Simulation summary

ZnSc2F8 (zinc scandium fluoride) in C2/m; r²SCAN; distance to the next valence band: 0.37 eV
Rb2KMg2F7 (rubidium potassium magnesium fluoride) in I4/mmm; r²SCAN; distance to the next valence band: 0.00 eV
K2BaZn2O4 (potassium barium zinc oxide) in C2/m; r²SCAN; distance to the next valence band: 0.04 eV
ordered RbI0.8Cl0.2 in Immm; r²SCAN+rVV10; distance to the next valence band: 0.00 eV
Li3Tl3ZnBr8 (lithium thallium zinc bromide) in R-3m; r²SCAN+rVV10; distance to the next valence band: 0.58 eV
TbBS3 in Pna21; r²SCAN; distance to the next valence band: 0.00 eV
In5Cl9 (indium chloride) in R-3c; r²SCAN+rVV10; distance to the next valence band: 0.00 eV
GaVO4 in Pnc2; r²SCAN; distance to the next valence band: 0.02 eV